Computed values

| formula | symmetry | case | method | remark | result |
|---|---|---|---|---|---|
| Ba1 O3 Zr1 | I4/mcm | shear strain of +6.75% between the [110] and [001] directions | DFT (PBEsol) | - | energy relative to the unstrained structure 17.79 meV per atom; shear stress τ 5.919 GPa |
| Cd4 Se5 Sn1 | I4/mmm | +1.5% strain applied along the [110] axis | PET-OMat-S (machine-learned potential) | - | energy relative to the unstrained structure 1.417 meV per atom; axial stress under uniaxial loading (tensile positive) 1.191 GPa |
| As2 Se3 | C2/m | -2% strain applied along the [010] axis | r2SCAN+D3(BJ) | - | energy relative to the unstrained structure 2.953 meV per atom; axial stress under uniaxial loading (tensile positive) -1.970 GPa |
| Ge2TeS3 | C2 | +0.5% uniaxial strain along [010] | PET-OMat-S+D3(BJ) (machine-learned potential) | - | energy relative to the unstrained structure 0.046 meV per atom; axial stress under uniaxial loading (tensile positive) 0.117 GPa |
| 2H-BaNiO3 | P63/mmc | biaxial ε_∥ = +2%, (0001) plane | MACE-MPA-0 (machine-learned potential) | - | energy relative to the unstrained structure 7.644 meV per atom; average in-plane stress (σ$_{xx}$ + σ$_{yy}$)/2 (tensile > 0) 4.397 GPa |
| As2 Nb1 | C2/m | (001) biaxial strain, ε = +1.2% | BEEF-vdW | - | energy relative to the unstrained structure 4.063 meV per atom; average in-plane stress (σ$_{xx}$ + σ$_{yy}$)/2 (tensile > 0) 3.041 GPa |
| Ca2 O4 Sn1 | Pbam | (010) biaxial strain, ε = -1.5% | rigid-ion Morse (force field) | - | energy relative to the unstrained structure 4.103 meV per atom; average in-plane stress (σ$_{xx}$ + σ$_{yy}$)/2 (tensile > 0) -3.365 GPa |
| Nb5Cr | Cmmm | +2% biaxial strain in the (001) plane | SevenNet-l3i5 (machine-learned potential) | - | energy relative to the unstrained structure 6.781 meV per atom; average in-plane stress (σ$_{xx}$ + σ$_{yy}$)/2 (tensile > 0) 3.083 GPa |
| Co1 In2 | Fddd | +0.75% strain applied along the [001] axis | r2SCAN meta-GGA | - | energy relative to the unstrained structure 0.427 meV per atom; axial stress under uniaxial loading (tensile positive) 1.103 GPa |
| Cu2 Hf2 In2 S1 Se5 | Pm | +1.5% strain applied along the [100] axis | DFT (PBEsol) | - | energy relative to the unstrained structure 0.519 meV per atom; axial stress under uniaxial loading (tensile positive) 0.548 GPa |
| Ca8 Co1 | Fm-3m | +1.5% strain applied along the [110] axis | HSE06 hybrid DFT | - | energy relative to the unstrained structure 0.837 meV per atom; axial stress under uniaxial loading (tensile positive) 0.419 GPa |
| Ba2 O9 Sr1 Ti3 | Amm2 | (010) biaxial strain, ε = -3% | rigid-ion Morse (force field) | doubtful | energy relative to the unstrained structure 26.14 meV per atom; average in-plane stress (σ$_{xx}$ + σ$_{yy}$)/2 (tensile > 0) -11.63 GPa |
| Co1 Fe1 Mn1 Pt1 | Imm2 | -3.6% strain applied along the [100] axis | SevenNet-l3i5 (machine-learned potential) | - | energy relative to the unstrained structure -0.462 meV per atom; axial stress under uniaxial loading (tensile positive) -0.243 GPa |
| As1 Ba4 Mg4 O2 P3 | Amm2 | (010) biaxial strain, ε = -3% | DFT (PBEsol) | doubtful: two programs disagree under PBEsol | energy relative to the unstrained structure 17.81 meV per atom |
| Ga3 Pt4 Y2 Zn1 | P-4m2 | -2.4% strain applied along the [110] axis | SevenNet-0 (machine-learned potential) | - | energy relative to the unstrained structure 2.541 meV per atom; axial stress under uniaxial loading (tensile positive) -1.943 GPa |
| L12 Pt3Sn | Pm-3m | +3.6% shear strain between [110] and [001] | PET-MAD-S 1.6 (machine-learned potential) | - | energy relative to the unstrained structure 4.426 meV per atom; shear stress τ 2.452 GPa |
| ilmenite CdSnO3 | R-3 | +2% uniaxial strain along [11-20], other dimensions held | PET-OMAD-S+D3(BJ) (machine-learned potential) | - | energy relative to the unstrained structure 4.050 meV per atom; axial stress under uniaxial loading (tensile positive) 5.008 GPa |
| SiF4 | C2/c | +2% biaxial strain in the (001) plane | vdW-DF-C09 | - | energy relative to the unstrained structure 1.509 meV per atom; average in-plane stress (σ$_{xx}$ + σ$_{yy}$)/2 (tensile > 0) 0.948 GPa |
| Ga2 Sr1 | P6/mmm | +4.5% strain applied along the [1-100] axis | r2SCAN meta-GGA | doubtful | energy relative to the unstrained structure 17.51 meV per atom |
| Ga1 In3 S1 Se3 | Cm | (100) biaxial strain, ε = +1% | rev-vdW-DF2 | - | energy relative to the unstrained structure 1.327 meV per atom; average in-plane stress (σ$_{xx}$ + σ$_{yy}$)/2 (tensile > 0) 0.782 GPa |
| Al1 Bi2 In1 N4 Sc8 | Imm2 | (001) biaxial strain, ε = +2% | PET-OMAD-S (machine-learned potential) | - | energy relative to the unstrained structure 8.040 meV per atom; average in-plane stress (σ$_{xx}$ + σ$_{yy}$)/2 (tensile > 0) 3.679 GPa |
| Gadox (Gd$_2$O$_2$S) | - | (11-20) biaxial strain, ε = +1.5% | CHGNet 0.3.0 (machine-learned potential) | - | energy relative to the unstrained structure 3.199 meV per atom; average in-plane stress (σ$_{xx}$ + σ$_{yy}$)/2 (tensile > 0) 1.879 GPa |
| Al5 Pt2 Ti1 | I4/mmm | -1.2% strain applied along the [100] axis | EAM (force field) | - | energy relative to the unstrained structure 0.606 meV per atom; axial stress under uniaxial loading (tensile positive) -1.003 GPa |
| HgInTeI | P3m1 | +0.8% biaxial strain in the (0001) plane | optB88-vdW | - | energy relative to the unstrained structure 0.624 meV per atom; average in-plane stress (σ$_{xx}$ + σ$_{yy}$)/2 (tensile > 0) 0.346 GPa |
| Cu2ZnSnS4 | I-4 | -3.6% uniaxial strain along [110], other dimensions held | DFT (PBEsol) | - | energy relative to the unstrained structure 10.96 meV per atom; axial stress under uniaxial loading (tensile positive) -4.899 GPa |
| B1 Ga2 In3 Sb6 | P3m1 | +2% (11-20) biaxial strain, out-of-plane dimension fixed | DFT (PBEsol) | - | energy relative to the unstrained structure 7.345 meV per atom; average in-plane stress (σ$_{xx}$ + σ$_{yy}$)/2 (tensile > 0) 2.213 GPa |
| Nb4W5 | I4/mmm | +3.6% uniaxial strain along [110] | PET-OMAD-S (machine-learned potential) | - | energy relative to the unstrained structure 12.71 meV per atom; axial stress under uniaxial loading (tensile positive) 6.965 GPa |
| Fe3 Ni5 | R-3m | (0001) biaxial strain, ε = -1.6% | MEAM (force field) | - | energy relative to the unstrained structure 7.014 meV per atom; average in-plane stress (σ$_{xx}$ + σ$_{yy}$)/2 (tensile > 0) -6.470 GPa |
| Au2 Cd1 Ge1 S4 | Pmn2$_1$ | (100) biaxial strain, ε = +0.8% | PET-OMat-S (machine-learned potential) | - | energy relative to the unstrained structure 0.203 meV per atom; average in-plane stress (σ$_{xx}$ + σ$_{yy}$)/2 (tensile > 0) 0.174 GPa |
| stannite Cu$_2$CdGeSe$_4$ | - | +2% (001) biaxial strain, out-of-plane dimension fixed | PET-OMat-S (machine-learned potential) | - | energy relative to the unstrained structure 7.116 meV per atom; average in-plane stress (σ$_{xx}$ + σ$_{yy}$)/2 (tensile > 0) 2.271 GPa |
| Co2 Sn1 Zr2 | P4/mbm | -1.5% strain applied along the [001] axis | MACE-MPA-0 (machine-learned potential) | - | energy relative to the unstrained structure 1.129 meV per atom; axial stress under uniaxial loading (tensile positive) -1.473 GPa |
| Pb3 Se2 Sn1 Te2 | P4/mmm | +1.5% [110] uniaxial strain, lateral dimensions fixed | MS1 | - | energy relative to the unstrained structure 2.434 meV per atom; axial stress under uniaxial loading (tensile positive) 1.688 GPa |